Y2Pd3CuSi4 in P-4m2, #115; r²SCAN; width of the energy range where the principal components of Re ε differ in sign: 0.00 eV; average interband ε₂ between 800 and 2500 nm: 27
AuZn3Ga in P2_1, #4; r²SCAN; width of the energy range where the principal components of Re ε differ in sign: 0.00 eV; average interband ε₂ between 800 and 2500 nm: 64